DFT results

Pb5C3Ge2 (P3m1); DFT-PBEsol; density of states within about 0.2 eV of the Fermi energy: 0.246 states/eV per atom
WO<sub>3</sub> (Pm-3m, #221), -1% biaxial strain parallel to (001); PET-OMAD-S (machine-learned potential) (remark: without LO-TO splitting); highest phonon wavenumber at q = 0 (without LO–TO splitting): 626 cm-1
WTaSi<sub>4</sub> (Pmma, #51); DFT (LDA); ΔH<sub>f</sub>: -0.20 eV per atom
Al8P7As (Cm); DFT-PBEsol (remark: doubtful); hole eff. mass (directional harmonic avg.): 0.310 m_e
Pb<sub>2</sub>SnTiO<sub>6</sub> (Pmm2, #25); DFT-PBE; electron band mass: 0.81 m_e
Rb3Ni2ZnF9 (P4/mmm); PBE+U; net magnetization: 0.00 μ_B/atom
Hg2SSe (P3m1), +2.4% biaxial strain in the (0001) plane; MACE-MPA-0 (machine-learned potential); energy relative to the unstrained structure: 7.370 meV atom⁻¹; avg. in-plane stress (+ = tension): 1.674 GPa
PdSnSb2 (R3m); DFT (LDA); cell volume per atom: 29.7 Å³ per atom